DFT results

## Cu₈GaAl₂ in C2/m, #12
r2SCAN meta-GGA results
abs(CQ) for Al: 1.08 MHz
position of the highest-frequency peak in the aluminum NQR spectrum: 0.305 MHz

## La2ScTe2S2 in I4/mmm
r2SCAN+rVV10 results
abs(CQ) for S: 8.73 MHz
position of the highest-frequency peak in the sulfur NQR spectrum: 4.38 MHz

## TiZn2In in P4/mmm
r2SCAN meta-GGA results
abs(CQ) for Zn: 13.4 MHz
position of the highest-frequency peak in the zinc NQR spectrum: 4.01 MHz
electric field gradient Vzz at In: 13.0 ×10²¹ V/m²
EFG asymmetry parameter η at the In site: 0.00
abs(CQ) for In: 243 MHz
position of the highest-frequency peak in the indium NQR spectrum: 40.5 MHz

## MgTi₅Ga₃ in P6₃/mcm, #193
r2SCAN meta-GGA results
abs(CQ) for Ga: 13.1 MHz
position of the highest-frequency peak in the gallium NQR spectrum: 6.55 MHz

## Ca₂PdCu in P2₁/m, #11
r2SCAN meta-GGA results
abs(CQ) for Cu: 20.0 MHz
position of the highest-frequency peak in the copper NQR spectrum: 11.1 MHz

## Ba₆Ga₅O in R3̄c, #167
r2SCAN meta-GGA results
abs(CQ) for O: 0.389 MHz
position of the highest-frequency peak in the oxygen NQR spectrum: 0.117 MHz

## RbZnP₃O₉ in R32, #155
r2SCAN meta-GGA results
abs(CQ) for Zn: 1.90 MHz
position of the highest-frequency peak in the zinc NQR spectrum: 0.570 MHz
electric field gradient Vzz at P: -8.35 ×10²¹ V/m²
EFG asymmetry parameter η at the P site: 0.40

## Ba₃Y(BO₃)₃ in R3̄, #148
r2SCAN meta-GGA results
abs(CQ) for B: 2.60 MHz
position of the highest-frequency peak in the boron NQR spectrum: 1.31 MHz

## ScPd2Au6 in C2/m
r2SCAN meta-GGA results
abs(CQ) for Pd: 66.6 MHz
position of the highest-frequency peak in the palladium NQR spectrum: 19.8 MHz

## C₁₅H₁₃Cl₂NOS in P1̄, #2
r2SCAN+rVV10 results
abs(CQ) for N: 4.96 MHz
position of the highest-frequency peak in the nitrogen NQR spectrum: 3.78 MHz
electric field gradient Vzz at S: 17.9 ×10²¹ V/m²
EFG asymmetry parameter η at the S site: 0.67
abs(CQ) for S: 30.0 MHz
position of the highest-frequency peak in the sulfur NQR spectrum: 16.1 MHz

## Sr₂MgWN₄ in Pmmn, #59
r2SCAN meta-GGA results
abs(CQ) for Mg: 4.78 MHz
position of the highest-frequency peak in the magnesium NQR spectrum: 1.41 MHz
electric field gradient Vzz at W: -22.0 ×10²¹ V/m²
EFG asymmetry parameter η at the W site: 0.04

## Cs₂GaBSe₄ in C2, #5
r2SCAN+rVV10 results
abs(CQ) for B: 0.099 MHz
position of the highest-frequency peak in the boron NQR spectrum: 0.050 MHz